Calculated properties

amorphous In-Ga-Zn oxide (In:Ga:Zn = 1:1:4), Zn atom (bonded to 4 O; 3.70 Å from the defect) at an O vacancy (charge 0; the missing O was bonded to 2 Ga and 2 Zn; nearest metals Ga at 1.5 Å, Ga at 1.6 Å, Zn at 2.5 Å, Zn at 2.8 Å and Zn at 3.3 Å) by r2SCAN meta-GGA (remark: not checked against measurements; a learned potential made the glass; includes a lasting rearrangement of the glass; with the core hole its sign may differ) => initial-state contribution to the Zn 1s binding energy shift from the average over Zn atoms in the defect-free film 0.09 eV, initial-state Zn 1s core-level shift (CLS) from the same atom's binding energy in the pristine structure -0.10 eV
one Se atom on free-standing graphene with a trivacancy by r2SCAN+rVV10 (remark: r2SCAN+rVV10 missed the one such barrier measured; bonds of the sheet break open) => transition-state energy ETS for penetration (isolated-atom reference) -4.27 eV
α-cristobalite SiO₂(101) terminated by 4.9 non-geminal single silanol groups per nm², reaction O-Cu(acac)* + HCOOH → O-Cu(O2CH)* + Hacac (co-reactant's ligand exchange; following O-H* + Cu(acac)2 → O-Cu(acac)* + Hacac; the grafted Cu is bonded to one O of the surface), 1.63 nm² cell by r2SCAN+rVV10 => Cu–O distance for the bond formed in the reaction, in the product 1.83 angstrom
3C-SiC, Zn replacing Si (Zn_Si), 3C polytype, charge +1, spin 3/2, about Td symmetry, nucleus: C with 4 Si at 1.89 Å, 2.95 Å from the atom with the most spin, mean of 12 alike by HSE06 hybrid DFT => ¹³C isotropic hyperfine parameter a_iso 3.22 MHz, anisotropic ¹³C HFC A_aniso (A∥ = A_iso + 2A_aniso) 1.93 MHz, atomic spin population (Voronoi partitioning) 0.051 electrons, net s-electron spin within the atom's projector augmented-wave sphere 0.002 electrons, atomic p spin population ρp (PAW sphere) 0.031 electrons
single Co adatom on one-layer MoTe₂, unreacted with the surface by rev-vdW-DF2 (remark: the same calculation in r2SCAN+rVV10 missed its lab check; an atom lies within the surface) => energy released on adsorbing a free atom from vacuum (positive if exothermic) 3.88 eV
amorphous indium-zinc oxide (2:1 In:Zn), In atom (bonded to 5 O and 1 H; to 5 O without the defect; 1.93 Å from the defect) at an O vacancy with one H 2.5 Å away (charge -1; as H on metal; the missing O was bonded to 4 In; the metals nearest to the vacant site are In at 1.6 Å, In at 1.9 Å, In at 2.4 Å, In at 2.6 Å and Zn at 3.6 Å) by HSE06 on r2SCAN geometries (remark: such values missed their lab check, which had only other elements; a learned potential made the glass; it may ionize in a larger cell; metals trap two of the electrons, and in HSE06 such forms are almost never as stable as charge +1) => ¹¹⁵In NQCC (C_Q) 209 MHz
initial complex of MoBr₄ with SiH₂Cl₂ on the gas-phase ligand-exchange pathway to MoHBr₃ + SiHBrCl₂, triplet by ωB97M-V//ωB97X-D3(BJ) (remark: not checked against measurements) => ΔH_298 with respect to the isolated reactants -11.2 kJ mol⁻¹
F-modified a-InGaZnO₄ (O → 2 F, 7.7 per nm²), initially bare, recoil ejection of In from the surface, kick along the outward normal to the In atom, which has 2 In-O and 4 In-F bonds to the surface and lies 1.78 Å below the highest atom, 1.16 nm² cell at 0 K, one trajectory after a recoil of 8.822 eV, the departing fragment being the kicked atoms with any ligands that hung on them, less any that have broken away by r2SCAN molecular dynamics (remark: may be off, as the trajectory didn't conserve energy well; a learned potential made the glass) => force pulling the departing fragment back at t = 14.87 fs 4.36 eV/Å, force pulling the departing fragment back at t = 31.3 fs 3.84 eV/Å, force pulling the departing fragment back at t = 49.3 fs 3.60 eV/Å, force pulling the departing fragment back at t = 70.3 fs 2.86 eV/Å, force pulling the departing fragment back at t = 106.3 fs 1.28 eV/Å, force pulling the departing fragment back at t = 166.31 fs -2.00 eV/Å
HCOOH* decomposition to HCOO* + H* over Rh(211) in the presence of coadsorbed ethylcyclopentadienyl (EtCp) at 1.7 nm⁻², 1.78 nm² cell by optB88-vdW//rev-vdW-DF2 (remark: not checked against measurements) => ΔE_rxn (species adsorbed separately) -0.91 eV
unsupported (111) nanosheet comprising 5 cationic layers of c-HfO₂ (Fm-3m), with 2 H2O taken up on each face per 44 Å² cell by r2SCAN on r2SCAN+rVV10 geometries (remark: not checked against measurements; the film left that phase as it relaxed, and what it became depends on the search) => slab energy in excess of the bulk crystal and free H₂O at 0 K, divided by the total area of both surfaces -0.101 J/m^2
the aqueous cleavage of the Si-O bond of Si(C6H5)(OH)2-OSiH3 (a cluster model of a low-k film or a silane's monolayer) by OH⁻, 3 further explicit waters, etchant at 1 mol/L, associative path by ωB97M-V/SMD//B3LYP-D4 (remark: this method missed its lab check) => Gibbs free energy barrier at 25 °C (largest rise from the reactants or any preceding minimum) 43.1 kJ mol⁻¹, log10 of the per-bond transition state theory rate in s⁻¹ at 25 °C in 1 M etchant 5.2, per-bond log_10(k_TST/L mol⁻¹ s⁻¹) at 25 °C in the dilute limit 7.4
O vacancy near the interface of SiO₂ on the polar faces of 4H-SiC, 3.1 Å into the amorphous SiO2 from interface 1, the Si face, (0001), of 4H-SiC against SiO2, total charge 0, reaction: Si-Si + HF → Si-F + H-Si by r2SCAN+rVV10 (remark: one path at one site in one model; not checked against measurements) => initial-state energy relative to the isolated neutral site and gas-phase HF 0.06 eV, ETS relative to neutral site + HF(g) 0.63 eV, energy of the reaction-path end point relative to the neutral site and HF at infinite separation -1.80 eV
Zn₄SeS₃ (space group P4̄3m), Mn in an interstitial position (Mnᵢ), an ordered alloy by r2SCAN meta-GGA => distance between Mn and its nearest neighbor S in the +2 charge state 2.37 angstrom, distance between Mn and its nearest neighbor S in the +1 charge state 2.31 angstrom, distance between Mn and its nearest neighbor S in the 0 charge state 2.24 angstrom, distance between Mn and its nearest neighbor S in the -1 charge state 2.38 angstrom
zircon-type HfSiO₄, Ti replacing Hf (Ti_Hf), charge -2, spin 1, about Cs symmetry, nucleus: O with 1 Si at 1.60 Å, 1 Hf at 2.05 Å and 1 Ti at 2.30 Å, 2.3 Å from the atom with the most spin, mean of 2 alike by HSE06 hybrid DFT => ¹⁷O isotropic hyperfine coupling constant -2.10 MHz, axial component of the ¹⁷O hyperfine tensor, (A∥ − A_iso)/2 0.53 MHz, ¹⁷O quadrupolar coupling constant CQ -3.50 MHz, η_EFG 0.16, atomic spin population (Voronoi partitioning) 0.020 electrons, atomic p spin population ρp (PAW sphere) 0.002 electrons
wurtzite AlN (space group P63mc), Cl on N's site, net spin 1 μB at charge +1 and 0 μB at charge 0, in a metastable form at charge 0 by r2SCAN + one-dimensional multiphonon theory with HSE06 coupling (remark: such values missed their lab check badly, and real capture can be far faster) => direct nonradiative multiphonon electron capture cross section at T = 300 K, initial charge state +1 1.6e-14 cm²
the reaction HCOOH* → CHOH* + O* on Ru(0001) precovered with 2.9 CH2CHCH2 per nm², 1.02 nm² cell by harmonic transition-state theory on rev-vdW-DF2 (remark: this method missed its lab check on clean surfaces' barriers; any barrier to entering the layer is left out) => log10(sr) at 300 °C, with sr the reactive sticking coefficient without blocking by the layer -3.1
W_5 cluster on graphene, lowest form found, unreacted with the surface by DFT (PBEsol) (remark: the same calculation in r2SCAN+rVV10 missed its lab check) => average adatom–adatom binding energy per atom of the cluster, isolated-adatom reference (positive = attractive) 4.28 eV, detachment energy of one atom to an isolated adatom 5.55 eV, per-atom energy with the bulk metal as zero 3.83 eV, binding energy per atom relative to free atoms (positive = bound) 5.31 eV, E_3 + E_2 − EN (adsorbed clusters, N the total number of atoms) 6.83 eV
interstitial oxygen near the interface between amorphous HfO₂ and the underlying amorphous Al₂O₃, 1.9 Å into the amorphous Al2O3 from interface 1, bonded to 1 Al + 2 Hf at charge +2, bonded to 2 Al + 1 Hf at charge -2, Fermi level at the VBM of amorphous HfO2, against O2 molecules by r2SCAN meta-GGA (remark: one site in one model; the defect moves or rebonds away from this site; not converged with the cell's size; its depth differs with its charge; not checked against measurements) => E^f (q = +2) 0.21 eV, E^f (q = -2) 3.53 eV
a Si dangling bond (backed by two Si and one O) with added Cl near the interface of HfSiO4 on Si(001), 0.7 Å into the Si from interface 1, the upper (001) face of Si against HfSiO4 by HISS (remark: one site in one model; shallow levels aren't counted; a lower structure may be missing) => stable charge state throughout the Si band gap 0.00 e
bare WC(0001), ending in W, ordered monolayer of the amine C8H19N (R-NH2 → RNH2*, R = octyl), 3.9 molecules per nm², 2 per cell by r2SCAN+rVV10 on rev-vdW-DF2 geometries (remark: this kind of calculation missed its lab check; such changes were mostly too negative) => ΔΦ -2.67 eV
hexagonal La₂O₃(0001) hydroxylated to 10.0 OH groups/nm², N atom (in C6H18N3Zr; bonded to 2 C and Zr; accepting an H bond from O; one of 3 alike) of the adsorbed product of the step O-H* + Zr(NMe2)4 → O-Zr(NMe2)3* + HNMe2, coverage 0.83 per nm² by r2SCAN on r2SCAN+rVV10 geometries (remark: one of several forms of this termination; the surface is metastable, as it has a lower form; the product may have lower forms) => ground-state Bader charge of N -1.30 e, difference between the highest and lowest initial-state N 1s shifts of like atoms 0.25 eV
intermediate in the aqueous cleavage of the Si-O bond of Si(CH3)(OH)2-OSi(OH)3 (a cluster model of a low-k organosilicate) by water (helped by NH3), 3 further explicit waters, etchant at 1 mol/L, associative path; at this point: adduct by B3LYP-D4/C-PCM => internuclear distance of the scissile Si–O bond to the leaving group 1.680 angstrom
vitreous TiO₂, reaction Ti-O + HCl → Ti-Cl + H-O of one molecule with one Ti-O bond, at one 1.92 Å bond picked for a low transition state, with the attacked Ti bonded to 5 O, and the leaving O to 3 Ti at angles of 101° and 131° to the bond by r2SCAN on r2SCAN+rVV10 geometries (remark: barely checked against measurements; a learned potential made the glass; probably about 0.2 eV too low, to judge by coupled cluster on molecules; the search is unsure in glasses with a metal; the attacked bond doesn't fully break) => ΔE‡ (relative to the separated gas molecule and glass) 0.69 eV
baddeleyite (ZrO₂), Ta–Y defect pair (Ta_Zr–Y_Zr), charge -1, spin 1/2, about C1 symmetry, nucleus: O with 3 Zr at 2.12 to 2.30 Å and 1 Ta at 2.19 Å, 2.19 Å from the atom with the most spin by PBEsol on HSE06 geometries => ¹⁷O isotropic hyperfine coupling constant 0.95 MHz, axial component of the ¹⁷O hyperfine tensor, (A∥ − A_iso)/2 -3.34 MHz, ¹⁷O quadrupolar coupling constant CQ -1.26 MHz, atomic spin population (Voronoi partitioning) 0.037 electrons
GaAs, Ta replacing Ga (Ta_Ga), in its lowest form at each charge by HSE06 hybrid DFT => V_rel (q = +1, EF = VBM) 8.9 Å3, V_rel (q = +1, EF = CBM) 27.7 Å3, min. slope of formation energy vs. (001) biaxial tensile strain across orientational variants of the defect, q = +1, EF = VBM -57 meV/%, (dE_f/dε_∥)_max over orientations, (001) biaxial strain, tension positive, q = +1, EF = E_VBM -25 meV/%, lowest slope of formation energy vs. tensile strain among defect orientations, uniaxial stress along [110], charge +1, Fermi level at the valence band maximum -28 meV/%, maximum strain derivative of the defect formation energy over orientations, uniaxial tension along [110], charge state +1, Fermi level at the VBM -12 meV/%
fluorinated α-Al₂O₃(0001) with 15.3 F/nm², reaction Al(dmae)2* + F* + Hdmae(g) → Al(dmae)3* + HF(g) (dmae = 2-dimethylaminoethoxide) at a top Al atom (originally bonded to 3 O and 3 F), 1.37 nm² cell by HSE06-D3(BJ)//r2SCAN+rVV10 (remark: not checked against measurements; a state may be metastable; crowded by its periodic images) => reaction energy ΔE for taking up the ligand 0.54 eV
NbSi₂ (space group P6₂22), freestanding 0.43 nm thick membrane with (101̄1) surface orientation, made, 11 atomic layers, both faces Si-terminated and cut 0.67 Å above the next Si layer, 300 K, current along [1-210], by projection on atomic spheres by r2SCAN meta-GGA (remark: the relaxation wasn't fully converged; magnetic here, unlike the bulk, perhaps spuriously; functionals differ widely on its moments; very sensitive to the Fermi level) => fraction of the ballistic conductance carried by layer 7 from the top (Nb) 26.8 %, fraction of the ballistic conductance carried by layer 8 from the top (Si) 2.5 %, fraction of the ballistic conductance carried by layer 9 from the top (Si) 4.0 %, fraction of the ballistic conductance carried by layer 10 from the top (Si) 4.0 %, fraction of the ballistic conductance carried by layer 11 from the top (Si) 3.4 %
β-Si3N4 (space group P63/m), Mg on Si's site next to interstitial H, net spin 1 μB at charge 0 and 0 μB at charge -1, in a metastable form at charge 0 by DD-r2SCAN (remark: such values missed their lab check) => classical (Franck-Condon) emission energy for radiative electron capture at charge 0 4.94 eV, optical ionization energy (vertical) for hole detrapping from charge 0 2.01 eV
β-Ga₂O₃(010), hydroxylated, terminal OH 5.8 nm⁻², bridging OH 5.8 nm⁻², reaction O-H* + O-ZnEt* → (O)2Zn* + C2H6 (later ligand exchange; following O-H* + ZnEt2 → O-ZnEt* + C2H6; the grafted Zn is bonded to one O and two OH of the surface), 1.37 nm² cell by transition-state theory on HSE06-D3(BJ)//r2SCAN+rVV10 (remark: r2SCAN+rVV10 missed its lab check on barriers; a higher saddle may lie on the way) => log₁₀ of the first-order rate constant for barrier crossing at 100 °C, in s⁻¹ -3.9, log₁₀ of the first-order rate constant for barrier crossing at 200 °C, in s⁻¹ -0.4, log₁₀ of the first-order rate constant for barrier crossing at 300 °C, in s⁻¹ 1.8, log₁₀ of the first-order rate constant for barrier crossing at 400 °C, in s⁻¹ 3.4
TiSi2 (space group Fddd), randomly placed Sn atoms on Si sites, 6.2 per 100 lattice sites, or 9% of the Si sites by r2SCAN on PBEsol geometries => estimated relative weight of Ti states in the Fermi-level PDOS 80 %, estimated relative weight of Si states in the Fermi-level PDOS 15 %, estimated relative weight of Sn states in the Fermi-level PDOS 5 %
amorphous Ga-Zn oxide (Ga:Zn = 2:1), O atom (bonded to 2 Ga and 1 Zn; 3.05 Å from the defect) at an O vacancy (charge +2; the missing O was bonded to 2 Ga and 1 Zn; nearest metals Zn at 2.6 Å, Zn at 3.0 Å, Ga at 3.1 Å, Ga at 3.2 Å and Ga at 3.6 Å) by r2SCAN meta-GGA (remark: not checked against measurements; a learned potential made the glass; without the cell's charged background, about 0.2 eV higher per unit of positive charge; with the core hole its sign may differ) => initial-state contribution to the O 1s binding energy shift from the average over O atoms in the defect-free film 0.25 eV, initial-state O 1s core-level shift (CLS) from the same atom's binding energy in the pristine structure -0.16 eV
β-ZrF₄(1̄11) surface, ligand transfer F* + SOCl2 → Cl* + SOFCl, which hands Cl to a top Zr atom (originally bonded to 6 F), 1.80 nm² cell by rev-vdW-DF2//r2SCAN+rVV10 (remark: r2SCAN+rVV10 missed its lab check on barriers; includes a rearrangement after desorption; the barrier may be largely the molecule's release from another site) => overall barrier including desorption (largest rise from any state to a later one) 1.34 eV